DFT results

Compound & System & Method & Remark & log10 of the rate in s⁻¹ at which a free site reacts over the barrier with the gas at 1 Torr, 25 °C & log10 of the rate in s⁻¹ at which a free site reacts over the barrier with the gas at 1 Torr, 250 °C & log10 of the rate in s⁻¹ at which a free site reacts over the barrier with the gas at 1 Torr, 600 °C & log10 of the unimolecular rate constant in s⁻¹ at 25 °C, adsorbed state to transition state & log10 of the unimolecular rate constant in s⁻¹ at 250 °C, adsorbed state to transition state & log10 of the unimolecular rate constant in s⁻¹ at 600 °C, adsorbed state to transition state \\
\hline
bare TiO2-terminated tetragonal SrTiO3(001) & etch step CHF3(g) → CHF2 (on 1 O and 1 Ti) + F (on 1 Ti) (CHF3 breaking its C-F bond), 1.21 nm² cell & transition-state theory on ωB97M-V//r²SCAN+rVV10 & not checked against measurements & -14.1 & -7.5 & -3.8 & -12.9 & -2.1 & 3.7 \\